{"formula": "diamond cubic Si", "case": "substitutional gold neighboring substitutional carbon, spin magnetic moments of 0 and 1 μB in charge states +1 and 0, respectively", "xc": "HSE06", "remark": "such values missed their lab check", "emission linewidth at 0 K for electron capture by the +1 charge state [eV]": 0.11, "FWHM at 0 K of the luminescence from hole capture by a centre of charge 0 [eV]": 0.10}
{"formula": "m-HfO2", "case": "hydrogen in an interstitial position neighboring hydrogen in an interstitial position, spin magnetic moments of 0 and 1 μB in charge states +2 and +1, respectively", "xc": "HISS", "remark": "one charge is never the lowest (negative U); the pair isn't bound at some charges; the host also self-traps holes; such values missed their lab check", "FWHM at 0 K of the luminescence from hole capture by a centre of charge +1 [eV]": 0.56}
{"formula": "4H-CSi", "sg": "P63mc", "case": "interstitial silicon, spin magnetic moments of 1 and 0 μB in charge states +1 and 0, respectively", "xc": "HSE06", "remark": "a lower state was found; one charge is never the lowest (negative U); such values missed their lab check", "emission linewidth at 0 K for electron capture by the +1 charge state [eV]": 0.39, "FWHM at 0 K of the luminescence from hole capture by a centre of charge 0 [eV]": 0.40}
{"formula": "β-Si3N4", "sg": "P63/m", "case": "Os on Si's site, net spin 1 μB at charge -5 and 0 μB at charge -6", "xc": "HISS", "remark": "an unsure charge correction; such values missed their lab check", "FWHM at 0 K of the luminescence from hole capture by a centre of charge -6 [eV]": 0.54}
{"formula": "hexagonal GaN", "case": "gallium-site scandium neighboring a gallium-site vacancy, spin magnetic moments of 2 and 3 μB in charge states +1 and 0, respectively", "xc": "r2SCAN", "remark": "may be a broken-symmetry spin state; the spin is unsure; the pair isn't bound at some charges; one charge would lose its carrier to a band; such values missed their lab check", "emission linewidth at 0 K for electron capture by the +1 charge state [eV]": 0.31}
{"formula": "alpha-quartz O2Si", "case": "gold in an interstitial position, N↑ − N↓ equivalent to 1 μB at q = 0 and 0 μB at q = -1, higher-lying local minimum at q = 0", "xc": "DD-r²SCAN", "remark": "one charge is never the lowest (negative U); such values missed their lab check", "emission linewidth at 0 K for electron capture by the 0 charge state [eV]": 0.58, "FWHM at 0 K of the luminescence from hole capture by a centre of charge -1 [eV]": 0.56}
{"formula": "alpha-Al2O3", "sg": "R-3c", "case": "aluminum-site osmium, spin magnetic moments of 1 and 0 μB in charge states 0 and -1, respectively", "xc": "HISS", "remark": "such values missed their lab check", "emission linewidth at 0 K for electron capture by the 0 charge state [eV]": 0.71, "FWHM at 0 K of the luminescence from hole capture by a centre of charge -1 [eV]": 0.74}
{"formula": "beta-Ga2O3", "sg": "C2/m", "case": "oxygen-site carbon, oxygen site having 3 gallium neighbours, mean distance 1.87 Å, excess of spin-up over spin-down worth 0 μB at charge 0 and 1 μB at charge -1", "xc": "r2SCAN", "remark": "one vibration describes it poorly; the host also self-traps holes; such values missed their lab check", "FWHM at 0 K of the luminescence from hole capture by a centre of charge -1 [eV]": 0.41}
{"formula": "GaInO4Zn", "sg": "P2/m", "case": "zinc-site magnesium neighboring an oxygen-site vacancy, with an ordered cation distribution, O site with local environment 3 In + 1 Zn, mean neighbour distance 2.12 Å, net spin moment 1 μB when the charge is +1 and 0 μB when it is 0, in a metastable geometry when it is 0", "xc": "HSE06", "remark": "one charge is never the lowest (negative U); the pair isn't bound at some charges; such values missed their lab check", "FWHM at 0 K of the luminescence from hole capture by a centre of charge 0 [eV]": 0.43}